- MoCp2Cl2 adsorbed on Mo(110) precovered with 6.8 Cl per nm², 1.75 nm² cell: RPBE//rev-vdW-DF2 (remark: the same calculation in rev-vdW-DF2 missed its lab check on clean surfaces; an adsorbed state may be short-lived; it may split as it lands; it binds differently on the clean surface) shift in adsorption energy vs. the clean surface (positive if weaker) 1.59 eV
- SiH₃ on Ru(0001) with 1.3 hfac nm⁻² preadsorbed, 1.59 nm² cell, hfac: hexafluoroacetylacetonate: rev-vdW-DF2 (remark: this method missed its lab check on clean surfaces; the clean surface's cell may differ in width) shift in adsorption energy vs. the clean surface (positive if weaker) -0.02 eV